DFT results

HSE06 predicts that the C–C complex (C_N–C_N) in 2H-AlN (remark: C_N–C_N(+4) may not be converged; C_N–C_N(+3) may not be converged) has a transition level above valence band (+4/+3) of 0.87 eV and a transition level below conduction band (+4/+3) of 4.73 eV.
r2SCAN predicts that the (010) surface plane of yttrium chromium sulfide (Y2CrS4) (space group Pca2_1) (top layer S (out of YCrS3), then YCrS2 (out of YCrS3) and Y) has an outer atoms move out from slab middle (S) of -0.54 Å.
r2SCAN with HSE06 band edges predicts that a P-for-S substitution (P_S) in zinc sulfide (ZnS) (space group P3m1) (Wyck. 1a, frac. coords. 0 0 0.09) has a unpaired electrons (charge +1) of 0.00, a unpaired electrons (charge 0) of 1 and a unpaired electrons (charge -1) of 0.00.
r2SCAN gives Mn and Zn on each other's sites in B2 ZnMn (space group Pm-3m) (charge: 0) an energy to exchange two nearby atoms of 0.72 eV.
r2SCAN+U+rVV10 predicts that MnCl2·H2O (space group Pnma) has a magnetic moment of 0.0 μB/atom.
r2SCAN gives a random alloy of In0.633Al0.367N (space group P63mc) a formation energy of -0.6 eV/atom.
r2SCAN+rVV10 with HSE06 band edges predicts that Si on Zn's site in ZnSiSb2 (space group I-42d) (remark: further charges may be stable) has a transition level above valence band (+2/0) of 0.63 eV and a transition level below conduction band (+2/0) of 0.55 eV.
HSE06 gives interstitial Si in Si2(CN2)N2 (space group Aea2) a transition level above valence band (-1/-2) of 4.55 eV and a transition level below conduction band (-1/-2) of 1.25 eV.
RPA+ on r2SCAN's orbitals gives Cl vacancy (V_Cl) diffusion in rubidium chloride (RbCl) (rock-salt, singly positive) a migration barrier (one hop, over the shortest distance, 4.68 Å) of 0.69 eV.
HSE06 gives a Cr-for-Er substitution (Cr_Er) in sodium erbium oxide (NaErO2) (space group C2/c) (reduced coordinates (0, 0.31, 0.25), position 4e) (remark: 4f levels left out) a transition level above valence band (+2/+1) of 0.64 eV, a transition level below conduction band (+2/+1) of 5.24 eV, a transition level above valence band (+1/0) of 1.46 eV, a transition level below conduction band (+1/0) of 4.42 eV, a transition level above valence band (0/-1) of 4.22 eV and a transition level below conduction band (0/-1) of 1.65 eV.
r2SCAN gives vanadium oxide (VO2) (space group Pbca) a nearest neighbours (V–O) of 1.75 Å.
r2SCAN gives a self-trapped electron in barylite-1O (Be2BaSi2O7) a trapping energy of 0.62 eV, a level below conduction band of 3.40 eV, a distortion energy of 2.78 eV and a hopping barrier of 0.62 eV.